First-principles data

HfV2MoO10 in Pc
functional: G₀W₀@r2SCAN, before the exciton
calculated band gap by G0W0, before the exciton: 3.87 eV

Sc2O2Te in I4/mmm
functional: r2SCAN+rVV10
formation energy: -3.1 eV/atom

K3Ti8Sb6Te4 in R-3m
functional: r2SCAN+rVV10
largest atomic moment: 0.67 μB
magnetisation: 0.00 T
size of the spin polarisation at Fermi level: 2 %
lead of parallel spins over the best other order: -16 meV per magnetic atom

HfTi3N in Pmn2_1
functional: r²SCAN
density: 7.18 g/cm³
energy above competing phases: 53 meV/atom
cohesive energy: 5.88 eV/atom
states at Fermi level: 0.59 per eV per atom